Computed values

formula & space group & case & method & lowest optical phonon frequency at Γ (imaginary shown as negative) [cm-1] \\
\hline
ordered Hf0.5Zr0.5Se2 & P-3m1 & [1-100], [11-20] shear strain component = +2.4% & PBE+D3(BJ) & 26.45 \\